formula & space group & method & lowest zone-center optical phonon frequency (negative if imaginary) [cm-1] \\
\hline
rhombohedral Fr$_{3}$Na$_{2}$AgSbP & R3m, rhombohedral & PET-MAD-S 1.6 (machine-learned potential) & -27.52 \\
Mo3NbCN2 & Imm2 & PET-OMat-S (machine-learned potential) & 64.52 \\
monoclinic PbHg$_{3}$TeSe$_{3}$ & Cm, monoclinic & PET-OMat-S+D3(BJ) (machine-learned potential) & 10.24 \\
rhombohedral ZnInBiTe & R3m, rhombohedral & PET-OMAD-S (machine-learned potential) & 29.36 \\
PdNi2InSb & P3m1 & MACE-MPA-0 (machine-learned potential) & 73.08 \\
trigonal FeCo$_{9}$Pt$_{2}$ & P3m1, trigonal & EAM (force field) & 27.70 \\
cubic ScAuLiAl & F-43m, cubic & PBEsol & 176.2 \\
rhombohedral Pt$_{2}$Cu$_{4}$Al & R3m, rhombohedral & EAM (force field) & 34.58 \\